Calculated properties

Q: What does r2SCAN+rVV10 give for a single Co adatom on the Cu(111) surface whose outermost layer is one-quarter Mg (remark: the added element's arrangement is assumed)?
A: The shortest interatomic distance to Cu at the top of the lowest hopping barrier is 2.22 angstrom, the saddle-point height over the outermost atom of the clean surface, lowest-energy hopping path is 1.35 angstrom, the Bader partial charge at the lowest-barrier hop's transition state is -0.24 e and the magnitude of the Hirshfeld atomic spin population N↑ − N↓ of the adatom at the easiest hop's saddle point is 2.10 μ_B.